First-principles data

We ran r2SCAN+D3(BJ) on orthorhombic O (Cmcm, no. 63) (started as Cmcm) and found that its volume is 11.6 Å³/atom. When CdAsI (P21/m) is calculated with rVV10, the volume is 34.7 Å³/atom.